crystal, symmetry, functional, net spin moment [μB/atom]
TlMgMnCl5, C2/c, r2SCAN+U+rVV10, 0.0
Sc12Fe6Zn, "Im-3, #204", r2SCAN, 0.4
BaSr8, "I4/mmm, #139", r2SCAN, 0.2
Ac6NpO12, "R-3, #148", r2SCAN+U, 0.1